DFT results

| compound | symmetry | case | expt. | method | remark | result |
|---|---|---|---|---|---|---|
| 2H-CuYO2 | - | - | CuYO2 (phase not stated): optical gap = 3.5 eV | DSH | - | computed largest energy gap near the Fermi level 4.937 eV; computed HOMO-LUMO energy gap ΔE_HL 4.937 eV |
| GaIn2Sc3N6 | Amm2, #38 | neutral N monovacancy (site 1 of 6), 24-atom cell, from the pure elements | - | r2SCAN | - | energy of formation 2.74 eV |
| TaV2W3 | P4/mmm | - | - | SevenNet-l3i5 (machine-learned potential) | - | VRH shear modulus G 52.78 GPa; VRH-averaged elastic modulus E 148.0 GPa; single-crystal elastic constant C11 324.8 GPa; single-crystal elastic constant C12 224.0 GPa; single-crystal elastic constant C13 223.5 GPa; single-crystal elastic constant C33 285.6 GPa |
| GaMnInF6 | P312, #149 | neutral interstitial H, 27-atom cell | - | OFR2 | - | total magnetic moment per cell 14 Bohr magnetons; maximum site-projected spin moment 4.557 Bohr magnetons |
| PdRh2Ru(110) surface | P4/mmm, #123 | 3.8 Å film | - | HSE06 | doubtful: it includes the strain energy of another functional's geometry | surface energy per unit area 2.46 J/m2 |
| TaTi3C | C2/m, #12 | O atom occupying a C lattice site, 1 in 6 | - | r2SCAN | - | substitutional energy -3.87 eV |
| YScSb | P4/nmm | (100) surface, 6.4 Å film | - | LDA | doubtful: it includes the strain energy of another functional's geometry | surface energy per unit area 1.41 J/m2 |
| rock-salt ZrN | Fm-3m | - | - | HSE06 | - | N(E) within ~0.4 eV of E_F 0.279 states/eV per atom |
| Bi2SbTe(10-10) surface | R-3m, #166 | 5.3 Å film | - | HSE06 | doubtful: it includes the strain energy of another functional's geometry | surface energy per unit area 0.16 J/m2 |
| In2Ga2N3As | P3m1 | (11-20) surface, 7.1 Å film | - | r2SCAN | - | surface energy per unit area 0.77 J/m2 |
| ordered PdGe0.5Si0.5 | P21, #4 | - | - | PBEsol | - | E_f -0.43 eV per atom |
| ZnTi2N MAX phase | - | W atom occupying a Ti lattice site, 1 in 16 | - | PBEsol | - | N(E) within ~0.4 eV of E_F 0.531 states/eV per atom |
| Ce2Li3C4O12F | P63/mmc, #194 | - | - | HSE06 | doubtful | computed band gap 4.25 eV |
| Al4CoTi | Amm2, #38 | - | - | EAM (force field) | - | volume 15.8 Å^3/atom |
| Rh5Cr | P-62m, #189 | - | - | MACE-MPA-0 (machine-learned potential) | - | volume 13.7 Å^3/atom |
| Rh2CuAl3 | P4/mmm | (110) surface, 8.3 Å film | - | r2SCAN | - | surface energy per unit area 1.78 J/m2 |
| Al3RhSc2YSi2 | Amm2, #38 | neutral Si monovacancy, 36-atom cell | - | r2SCAN | - | N(E) within ~0.4 eV of E_F 0.363 states/eV per atom |
| MoNb2TaS8 | Pmm2, #25 | neutral Nb monovacancy (site 1 of 2), 24-atom cell, from the pure elements | - | LAK | doubtful: it includes the strain energy of another functional's geometry | energy of formation 5.75 eV |
| MoTa2Zr2C5 | Imm2, #44 | - | - | r2SCAN | - | lattice constant a 3.202 Å; b 4.535 Å; c-axis lattice parameter 16.03 Å |
| LaMg2Si2 | I4/mmm, #139 | As atom occupying a Si lattice site, 6.25% As | - | HSE03 | - | N(E) within ~0.4 eV of E_F 0.358 states/eV per atom |
| MnCrWNb | F-43m, #216 | neutral Mn monovacancy, 32-atom cell, from the pure elements | - | SOGGA | - | energy of formation 2.53 eV |
| TiV2Se6 | C2/m | sheet, 2 layers | - | HSE06+D3(BJ) | - | computed band gap 0.00 eV |
| Cd2Zn3STe4 | R3m | - | - | PET-OMAD-S (machine-learned potential) | - | bulk modulus B 46 GPa |
| wurtz-stannite CdLi2GeO4 | - | Hg atom occupying a Cd lattice site, 1 in 4 | - | r2SCAN | - | onset energy of strong light absorption (abs. coeff. 10/μm) 3.608 eV; R(589 nm) 10.22 %; real refractive index (589 nm) 1.940; extinction coefficient at 589 nm 0.000; real refractive index (193 nm) 1.745; extinction coefficient at 193 nm 0.425 |
| Au2Ag | Cmcm | neutral Ag interstitial, 36-atom cell | - | r2SCAN | doubtful | N(E) within ~0.4 eV of E_F 0.254 states/eV per atom |
| Ru2SrGe2(100) surface | I4/mmm, #139 | 6.4 Å film | - | PBEsol | - | surface energy per unit area 1.77 J/m2 |
| L12 FeNi3 | - | Pb atom occupying a Ni lattice site, 1 in 24 | - | PBEsol | - | lattice constant a 3.531 Å; average distance from the dopant site to its 12 nearest neighbors 2.607 Å; change in cell volume per atom 3.773 % |
| GaIn2P2Sb(100) surface | I-4m2, #119 | 10.5 Å film | - | r2SCAN | - | EA 4.07 eV |
| Al2CoRu2(001) surface | I4/mmm, #139 | 7.0 Å film | - | HISS | - | N(E) within ~0.2 eV of E_F 0.272 states/eV per atom; spin polarisation in the vicinity of the Fermi level -5.43 %; maximum site-projected spin moment 2.416 Bohr magnetons |
| ordered Ba0.5Ca0.5Al2O4 | Pm, #6 | - | - | r2SCAN | doubtful | m_e* 1.38 mₑ |
| Rb3SbF6 | R3, #146 | Sn atom occupying a Sb lattice site, 1 in 4 | - | HSE06 | doubtful: it includes the strain energy of another functional's geometry | substitutional energy 0.18 eV |
| Ti3Ni2Zn | P4/mmm | - | - | r2SCAN | - | density 6.456 g/cm^3; average distance from each atom to its closest neighbor 2.607 Å; mean separation ⟨d⟩ between titanium and its 14 closest neighbors 2.804 Å |